Calculated properties

The C–vacancy complex (C_O–V_O) in monoclinic zirconia (charge -1, spin 1/2, on the O site with 4 Zr at a mean 2.21 Å and the O site with 3 Zr at a mean 2.09 Å, about C1 symmetry, nucleus: Zr with 7 O at 2.06 to 2.28 Å, 3.39 Å from the atom with the most spin) was studied in DFT-HSE06 (remark: hardly checked against measurements for such a metal; the orbital term is left out, and may be large; the isotropic part lacks core polarization), where its ⁹¹Zr anisotropic hyperfine coupling constant b (A∥ = a + 2b) equals -0.45 MHz.

A Zr vacancy (V_Zr) in ordered Hf0.5Zr0.5O2 [Pc] (polar orthorhombic phase, Hf and Zr in alternate (001) planes, charge -1, spin 1/2, about C1 symmetry, nucleus: Zr with 7 O at 2.09 to 2.32 Å, 2.98 Å from the atom with the most spin) was studied in PBEsol on HSE06 geometries (remark: the state is in doubt; the isotropic part lacks core polarization), where its ⁹¹Zr anisotropic hyperfine coupling constant b (A∥ = a + 2b) equals -4.85 MHz.